Calculated properties

Cs2PbCl2At2 (I4/mmm), +2% uniaxial strain along [110]; DFT (r2SCAN); static dielectric constant ε0: 11.7
trigonal rubidium tellurite (P321), keeping the Cs2TeO3 lattice; DD-r2SCANH; computed E_gap: 6.71 eV
cubic wolfram (Pm-3n), -1.2% biaxial strain parallel to (110); EAM (force field) (remark: without LO-TO splitting); top zone-centre optical mode: 228 cm-1
orthorhombic Ta3In (Cmmm); hybrid DFT (HSE06) (remark: doubtful: it includes the strain energy of another functional's geometry); heat of formation: 0.03 eV per atom
orthorhombic Ba2CuNiGe6 (Amm2), at 4 GPa; r2SCAN+SOC; computed E_gap: 0.00 eV
trigonal B3N2As (P3m1), at 8 GPa; DFT (r2SCAN); a-axis lattice constant: 2.814 angstrom; unit cell dimension c: 7.036 angstrom; density: 4.659 g cm⁻³; average distance from each atom to its closest neighbor: 1.621 angstrom; shortest As–neighbor distance in the first coordination shell: 1.877 angstrom; distance from As to its farthest first-shell neighbor: 2.044 angstrom
orthorhombic ZrVAs (Fmmm); r2SCAN+D3(BJ)-ATM; cell volume per atom: 16.5 A^3/atom
rhombohedral ordered TiGa0.5Al1.5 (R-3m); DFT (r2SCAN); heat of formation: -0.41 eV per atom
cubic BAs (F-43m); DFT (PBEsol); static dielectric constant ε0: 10.0
zinc blende beryllium monosulfide, -2% biaxial strain parallel to (110); DFT (r2SCAN); frequency of the lowest Γ-point optical mode (negative values denote imaginary frequencies): 566.3 cm-1; average lattice thermal conductivity at room temperature: 177.5 W/m·K; directionally averaged lattice thermal conductivity at room temperature without isotope scattering: 194.7 W/m·K
tetragonal Nb3TiMo4 (P4/mmm); AM05; DOS near EF (about ±0.2 eV): 0.931 states/eV per atom
FePdPt2 (P4/mmm); EAM (force field); G_VRH: 73.90 GPa; Young's modulus E in the Hill approximation: 202.5 GPa; C11: 319.7 GPa; C12: 226.2 GPa; C13: 230.0 GPa; C33: 330.9 GPa